DFT results

Task: estimate the PET-OMat-S (machine-learned potential) result for the Bi_Zr defect in zirconium tungsten nitride (ZrWN₂) (space group P6̄m2, no. 187) (sublattice concentration 1/8).
Answer: ΔE_sub 7.79 eV

Q: What does revTPSS give for the As_Ge defect in NiIrGe₂Si₂ (space group R3̄m, no. 166) (sublattice concentration 1/8) (remark: doubtful: it includes the strain energy of another functional's geometry)?
A: The ΔE_sub is 0.16 eV.

Task: estimate the GGA-PBEsol result for the In_Mg defect (14-fold site) in intermetallic Mg₅PdAl (space group P4/mmm, no. 123) (sublattice concentration 1/20).
Answer: ΔE_sub 0.02 eV

Task: estimate the PET-OMat-S (machine-learned potential) result for W substituting for Mo in MoCoGa (space group F-43m) (1 in 8).
Answer: ΔE_sub 0.24 eV

Q: What does MACE-MPA-0 (machine-learned potential) give for the Pt_Ni defect in δ-Ni₂Al₃ (sublattice concentration 1/12)?
A: The ΔE_sub is -0.76 eV.

Q: What does GGA-PBEsol give for the Si_V defect in CsCl-type RuV (sublattice concentration 1/16)?
A: The ΔE_sub is -1.92 eV.

Task: estimate the GGA-PBEsol result for the Hg_Ga defect in copper gallium tin oxide (CuGaSn₂O₆) (space group R3, no. 146) (sublattice concentration 1/4).
Answer: ΔE_sub 3.46 eV

Q: What does HSE06 hybrid DFT give for the Sb_Si defect (site 1 of 2) in Ti₂NbSi₂C₅ (space group P3m1, no. 156) (sublattice concentration 1/8)?
A: The ΔE_sub is 2.81 eV.